Simulation summary

amorphous SiO2 with 4.1 OH per nm², reaction O-H* + HfCl4 → O-HfCl3* + HCl at a full inhibitor layer of (dimethylamino)dimethyl(octyl)silane (bound by SiMe2(nOct)(NMe2) + H* → SiC10H23* + C2H7N; 2.8 per nm²), less one molecule per cell,, 1.45 nm² cell by HSE06-D3(BJ)//r2SCAN+rVV10 (remark: not checked against measurements; one patch of a glass that a learned potential made; the reference layer relaxed to a lower form; the slab has a lower form) → ΔE_rxn (separated reactants → adsorbed products) -0.27 eV